At the PBEsol level, Co3Ni2Cu2 [R3m] shows an E_form of 0.04 eV atom⁻¹. At the HSE06 level, YRu2BP [Cmcm] (remark: doubtful: it includes the strain energy of another functional's geometry) shows an E_form of -0.87 eV atom⁻¹. At the HSE06 level, Co2Ni3Al5 [C2/m] shows an E_form of -0.56 eV atom⁻¹. At the HSE06+D3(BJ) level, Ca2HFBrCl [I2_12_12_1] shows an E_form of -2.54 eV atom⁻¹.